DFT results

| Formula | Case | Functional | Remark | Gibbs energy of the fifth transition state relative to the separated reactants (Si-N breaks, 25 °C) [kJ/mol] |
|---|---|---|---|---|
| the aqueous cleavage of the Si-N bond of Si(NH2)3-NHSiH3 (a cluster model of silicon nitride) by HF with H3PO4 | 3 further explicit waters, etchant at 1 mol/L, its parts already together, associative path | LC-ωPBE-D3(BJ)/SMD//B3LYP-D4 | this method missed its lab check | -85.0 |